Compound & System & Method & Remark & ΔE$_B$(O 1s, initial state) with respect to the pristine-film O average [eV] & Change in the atom's initial-state O 1s binding energy on introducing the defect [eV] \\
\hline
amorphous In-Ga-Zn oxide (In:Ga:Zn = 2:1:2) & O atom (neighbours Ga at 1.85 Å (which has 4 O), Zn at 2.04 Å (4 O), In at 2.07 Å (5 O); 1.38 Å from the defect) at an O vacancy (charge +2; the missing O was bonded to 2 In and 1 Ga; nearest metals Ga at 2.0 Å, In at 2.4 Å, In at 2.4 Å, Zn at 3.1 Å and Ga at 3.3 Å) & r2SCAN & not checked against measurements; a learned potential made the glass; without the cell's charged background, about 0.2 eV higher per unit of positive charge; with the core hole its sign may differ & 0.90 & 1.06 \\
amorphous Ga-Zn oxide (Ga:Zn = 5:1) & O atom (bonded to 2 Ga and 1 Zn; 3.01 Å from the defect) at an O vacancy (charge 0; the missing O was bonded to 3 Ga; nearest metals Ga at 1.5 Å, Ga at 1.6 Å, Ga at 2.1 Å, Ga at 3.6 Å and Ga at 3.7 Å) & r2SCAN & not checked against measurements; a learned potential made the glass; with the core hole its sign may differ & -0.10 & -0.19 \\
amorphous In-Ga-Zn-O (In:Ga:Zn = 10:1:1) & O atom (bonded to 2 In and 1 Ga; 2.68 Å from the defect) at interstitial H (charge -1; as H on metal; nearest metals In at 1.8 Å, Zn at 2.7 Å, In at 2.9 Å, In at 3.3 Å and Ga at 3.3 Å) & r2SCAN & not checked against measurements; a learned potential made the glass; the structure isn't a minimum in HSE06; usually not the lowest form at this charge; without the cell's charged background, about 0.2 eV higher per unit of positive charge; with the core hole its sign may differ & 0.10 & -0.05 \\
a-InGaO (In:Ga = 1:1) & O atom (bonded to 3 Ga; 3.22 Å from the defect) at an O vacancy (charge +2; the missing O was bonded to 2 In and 1 Ga; nearest metals In at 2.1 Å, In at 2.7 Å, Ga at 3.0 Å, Ga at 3.0 Å and Ga at 3.2 Å) & r2SCAN & not checked against measurements; a learned potential made the glass; includes a lasting rearrangement of the glass; without the cell's charged background, about 0.2 eV higher per unit of positive charge; with the core hole its sign may differ & 0.25 & -0.09 \\
am-Ga$_2$O$_3$ & O atom (bonded to 3 Ga; 2.48 Å from the defect) at an O vacancy (charge +2; the missing O was bonded to 3 Ga; nearest metals Ga at 1.9 Å, Ga at 2.4 Å, Ga at 2.7 Å, Ga at 3.0 Å and Ga at 3.2 Å) & r2SCAN & not checked against measurements; a learned potential made the glass; without the cell's charged background, about 0.2 eV higher per unit of positive charge; with the core hole its sign may differ & 0.91 & 0.42 \\
amorphous In-Ga-Zn-O (In:Ga:Zn = 2:3:1) & O atom (bonded to 2 In and 1 Ga; 3.45 Å from the defect) at an O vacancy (charge 0; the missing O was bonded to 1 In and 2 Ga; nearest metals Ga at 1.6 Å, In at 1.7 Å, Ga at 2.2 Å, Zn at 2.9 Å and In at 3.1 Å) & r2SCAN & not checked against measurements; a learned potential made the glass; with the core hole its sign may differ & -0.01 & -0.16 \\
a-InGaO (In:Ga = 1:2) & O atom (bonded to 2 In and 1 Ga; 2.63 Å from the defect) at an O vacancy (charge 0; the missing O was bonded to 1 In and 2 Ga; nearest metals Ga at 1.6 Å, In at 1.7 Å, Ga at 1.9 Å, Ga at 3.0 Å and Ga at 3.4 Å) & r2SCAN & not checked against measurements; a learned potential made the glass; with the core hole its sign may differ & -0.33 & 0.09 \\
amorphous In-Ga-Zn-O (In:Ga:Zn = 1:3:6) & O atom (bonded to 3 Ga; to 2 Ga and 1 Zn without the defect; 1.95 Å from the defect) at an O vacancy (charge +2; the missing O was bonded to 2 Ga and 1 Zn; nearest metals Ga at 1.6 Å, Ga at 2.0 Å, Zn at 2.4 Å, Ga at 3.3 Å and Zn at 3.3 Å) & r2SCAN & not checked against measurements; a learned potential made the glass; includes a lasting rearrangement of the glass; without the cell's charged background, about 0.2 eV higher per unit of positive charge; with the core hole its sign may differ & 0.97 & 1.04 \\
amorphous In-Ga-Zn-O (In:Ga:Zn = 3:1:1) & O atom (bonded to 3 In and 1 Zn; 3.97 Å from the defect) at an O vacancy holding one H (charge +1; as H on metal; the missing O was bonded to 3 In; nearest metals In at 2.0 Å, In at 2.1 Å, In at 2.3 Å, Zn at 2.8 Å and Ga at 3.3 Å) & r2SCAN & not checked against measurements; a learned potential made the glass; includes a lasting rearrangement of the glass; without the cell's charged background, about 0.2 eV higher per unit of positive charge; with the core hole its sign may differ & 0.05 & -0.20 \\
amorphous In-Ga-Zn-O (In:Ga:Zn = 3:2:1) & O atom (bonded to 3 In and 1 Ga; 3.96 Å from the defect) at interstitial H (charge +1; as a hydroxyl; nearest metals Zn at 2.3 Å, Ga at 2.4 Å, In at 2.6 Å, Ga at 3.0 Å and In at 3.0 Å) & r2SCAN & not checked against measurements; a learned potential made the glass; without the cell's charged background, about 0.2 eV higher per unit of positive charge; with the core hole its sign may differ & 0.02 & -0.06 \\
a-GaZnO (Ga:Zn = 2:1) & O atom (bonded to 3 Ga and 1 Zn; 3.70 Å from the defect) at an O vacancy (charge 0; the missing O was bonded to 2 Ga and 1 Zn; nearest metals Zn at 1.5 Å, Ga at 1.6 Å, Ga at 1.8 Å, Ga at 3.1 Å and Ga at 3.3 Å) & r2SCAN & not checked against measurements; a learned potential made the glass; with the core hole its sign may differ & 0.88 & -0.32 \\
a-InGaO (In:Ga = 2:1) & O atom (bonded to 4 In; 3.12 Å from the defect) at an O vacancy holding two H (charge 0; as two H on metals; the missing O was bonded to 2 In and 2 Ga; nearest metals In at 1.9 Å, Ga at 2.1 Å, In at 2.1 Å, Ga at 2.9 Å and Ga at 3.4 Å) & r2SCAN & not checked against measurements; a learned potential made the glass; includes a lasting rearrangement of the glass; with the core hole its sign may differ & -0.27 & -0.17 \\
a-GaZnO (Ga:Zn = 1:2) & O atom (bonded to 1 Ga and 2 Zn; 3.66 Å from the defect) at an O vacancy (charge 0; the missing O was bonded to 1 Ga and 3 Zn; nearest metals Zn at 1.5 Å, Ga at 1.7 Å, Zn at 2.2 Å, Zn at 2.2 Å and Zn at 3.3 Å) & r2SCAN & not checked against measurements; a learned potential made the glass; with the core hole its sign may differ & -0.29 & 0.12 \\
amorphous In-Zn oxide (In:Zn = 1:2) & O atom (bonded to 2 In and 2 Zn; to 2 In and 3 Zn without the defect; 2.66 Å from the defect) at an O vacancy holding one H (charge +1; as H on metal; the missing O was bonded to 1 In and 3 Zn; nearest metals Zn at 1.7 Å, Zn at 2.0 Å, Zn at 2.3 Å, In at 2.8 Å and In at 3.1 Å) & r2SCAN & not checked against measurements; a learned potential made the glass; includes a lasting rearrangement of the glass; without the cell's charged background, about 0.2 eV higher per unit of positive charge; with the core hole its sign may differ & 0.14 & 0.26 \\
a-InZnO (In:Zn = 5:1) & O atom (bonded to 2 In and 2 Zn; to 1 In and 2 Zn without the defect; 2.77 Å from the defect) at interstitial H (charge -1; as H on metal; nearest metals In at 1.9 Å, In at 2.0 Å, Zn at 2.7 Å, In at 2.9 Å and In at 3.5 Å) & r2SCAN & not checked against measurements; a learned potential made the glass; usually not the lowest form at this charge; includes a lasting rearrangement of the glass; without the cell's charged background, about 0.2 eV higher per unit of positive charge; with the core hole its sign may differ & -0.35 & 0.15 \\
a-InGaO (In:Ga = 1:5) & O atom (bonded to 1 In and 2 Ga; 3.60 Å from the defect) at an O vacancy (charge +2; the missing O was bonded to 3 Ga; nearest metals Ga at 1.8 Å, Ga at 2.0 Å, Ga at 2.3 Å, Ga at 2.5 Å and Ga at 3.2 Å) & r2SCAN & not checked against measurements; a learned potential made the glass; includes a lasting rearrangement of the glass; without the cell's charged background, about 0.2 eV higher per unit of positive charge; with the core hole its sign may differ & 0.49 & 0.46 \\
amorphous In-Ga-Zn oxide (In:Ga:Zn = 5:1:3) & O atom (bonded to 3 In and 1 Zn; 1.86 Å from the defect) at an O vacancy (charge +2; the missing O was bonded to 2 In and 2 Zn; nearest metals In at 2.1 Å, Zn at 2.4 Å, In at 2.6 Å, Zn at 2.8 Å and Zn at 2.8 Å) & r2SCAN & not checked against measurements; a learned potential made the glass; includes a lasting rearrangement of the glass; without the cell's charged background, about 0.2 eV higher per unit of positive charge; with the core hole its sign may differ & 0.18 & 0.29 \\
amorphous In-Ga-Zn-O (In:Ga:Zn = 3:1:2) & O atom (bonded to 3 In and 1 Zn; 3.00 Å from the defect) at interstitial H (charge +1; as a hydroxyl; nearest metals In at 2.5 Å, Ga at 2.5 Å, In at 2.6 Å, In at 2.7 Å and Zn at 2.8 Å) & r2SCAN & not checked against measurements; a learned potential made the glass; without the cell's charged background, about 0.2 eV higher per unit of positive charge; with the core hole its sign may differ & -0.06 & -0.05 \\
a-GaZnO (Ga:Zn = 1:5) & O atom (bonded to 1 Ga and 3 Zn; 3.73 Å from the defect) at an O vacancy with one H 2.6 Å away (charge -1; as H on metal; the missing O was bonded to 1 Ga and 2 Zn; the metals nearest to the vacant site are Zn at 1.4 Å, Zn at 1.5 Å, Zn at 1.8 Å, Ga at 2.5 Å and Zn at 2.9 Å) & r2SCAN & not checked against measurements; a learned potential made the glass; it may ionize in a larger cell; metals trap two of the electrons, and in HSE06 such forms are almost never as stable as charge +1; without the cell's charged background, about 0.2 eV higher per unit of positive charge; with the core hole its sign may differ & 0.34 & -0.07 \\
a-InZnO (In:Zn = 1:5) & O atom (bonded to 3 Zn; 2.83 Å from the defect) at interstitial H (charge -1; as a hydroxyl; nearest metals Zn at 2.4 Å, Zn at 2.4 Å, In at 2.6 Å, Zn at 2.7 Å and In at 2.9 Å) & r2SCAN & not checked against measurements; a learned potential made the glass; it may ionize in a larger cell; metals trap two of the electrons, and in HSE06 such forms are almost never as stable as charge +1; without the cell's charged background, about 0.2 eV higher per unit of positive charge; with the core hole its sign may differ & -0.51 & 0.18 \\
amorphous In-Ga-Zn-O (In:Ga:Zn = 2:1:3) & O atom (neighbours Ga at 1.89 Å (which has 4 O), In at 2.16 Å (4 O), In at 2.19 Å (5 O), In at 2.44 Å (5 O); 2.53 Å from the defect) at an O vacancy holding one H (charge +1; as H on metal; the missing O was bonded to 3 In; nearest metals In at 2.1 Å, In at 2.2 Å, In at 2.6 Å, Ga at 2.7 Å and Ga at 3.2 Å) & r2SCAN & not checked against measurements; a learned potential made the glass; without the cell's charged background, about 0.2 eV higher per unit of positive charge; with the core hole its sign may differ & 0.41 & 0.45 \\
amorphous In-Ga-Zn-O (In:Ga:Zn = 5:1:6) & O atom (bonded to 1 In and 2 Zn; 2.08 Å from the defect) at an O vacancy (charge +2; the missing O was bonded to 1 In and 3 Zn; nearest metals Zn at 2.2 Å, In at 2.3 Å, Zn at 2.3 Å, Zn at 2.9 Å and Zn at 3.7 Å) & r2SCAN & not checked against measurements; a learned potential made the glass; includes a lasting rearrangement of the glass; without the cell's charged background, about 0.2 eV higher per unit of positive charge; with the core hole its sign may differ & 0.03 & 0.44 \\
amorphous In-Ga-Zn oxide (In:Ga:Zn = 1:4:1) & O atom (bonded to 2 Ga and 1 Zn; 2.69 Å from the defect) at an O vacancy holding two H (charge 0; as two H on metals; the missing O was bonded to 3 Ga and 1 Zn; nearest metals Ga at 1.7 Å, Ga at 2.0 Å, Ga at 2.4 Å, Zn at 2.7 Å and Ga at 3.5 Å) & r2SCAN & not checked against measurements; a learned potential made the glass; with the core hole its sign may differ & -0.57 & 0.24 \\
a-GaZnO (Ga:Zn = 1:1) & O atom (bonded to 2 Ga and 2 Zn; 3.71 Å from the defect) at interstitial H (charge -1; as H on metal; nearest metals Ga at 1.6 Å, Zn at 2.2 Å, Ga at 2.5 Å, Zn at 2.9 Å and Zn at 3.0 Å) & r2SCAN & not checked against measurements; a learned potential made the glass; usually not the lowest form at this charge; without the cell's charged background, about 0.2 eV higher per unit of positive charge; with the core hole its sign may differ & 0.07 & 0.07 \\